Calculated properties

When BaMg8Al4 [I4/mmm] is calculated with r²SCAN, the field gradient Vzz (Al) is -0.64 ×10²¹ V/m², the field gradient's asymmetry (Al) is 0.55, the quadrupole coupling size (Al) is 2.26 MHz and the highest NQR line (Al) is 0.643 MHz.
We ran r2SCAN+rVV10 on BiPtTe [P3m1] and found that its field gradient Vzz (Bi) is 16.5 ×10²¹ V/m², its field gradient's asymmetry (Bi) is 0.00, its quadrupole coupling size (Bi) is 168 MHz, its highest NQR line (Bi) is 28.0 MHz, its field gradient Vzz (Te) is 1.26 ×10²¹ V/m² and its field gradient's asymmetry (Te) is 0.00.
When Ca4InSi3 [Pmm2] is calculated with r²SCAN, the field gradient Vzz (In) is -4.74 ×10²¹ V/m², the field gradient's asymmetry (In) is 0.09, the quadrupole coupling size (In) is 88.5 MHz and the highest NQR line (In) is 14.7 MHz.
We ran r2SCAN+rVV10 on CsPb2InBr8 [P-1] and found that its field gradient Vzz (In) is 1.94 ×10²¹ V/m², its field gradient's asymmetry (In) is 0.48, its quadrupole coupling size (In) is 36.2 MHz and its highest NQR line (In) is 5.93 MHz.
When K2CuMnBr6 [I4/m] is calculated with r2SCAN+U+rVV10, the field gradient Vzz (K) is -0.56 ×10²¹ V/m², the field gradient's asymmetry (K) is 0.00, the quadrupole coupling size (K) is 0.823 MHz, the highest NQR line (K) is 0.412 MHz, the field gradient Vzz (Cu) is -9.04 ×10²¹ V/m² and the field gradient's asymmetry (Cu) is 0.00.
We ran r²SCAN on NiScPa2S5 [Cmc2_1] and found that its field gradient Vzz (Ni) is 3.21 ×10²¹ V/m², its field gradient's asymmetry (Ni) is 0.51, its quadrupole coupling size (Ni) is 12.6 MHz, its highest NQR line (Ni) is 6.56 MHz, its field gradient Vzz (Sc) is 0.83 ×10²¹ V/m² and its field gradient's asymmetry (Sc) is 0.70.
We ran r²SCAN on SrNiPdAs2 [I-4m2] and found that its field gradient Vzz (Sr) is -1.22 ×10²¹ V/m², its field gradient's asymmetry (Sr) is 0.00, its quadrupole coupling size (Sr) is 9.03 MHz, its highest NQR line (Sr) is 1.51 MHz, its field gradient Vzz (Ni) is 1.14 ×10²¹ V/m² and its field gradient's asymmetry (Ni) is 0.00.
When Ba3Rh7Si2 [R-3m] is calculated with r²SCAN, the field gradient Vzz (Si) is -3.46 ×10²¹ V/m² and the field gradient's asymmetry (Si) is 0.00.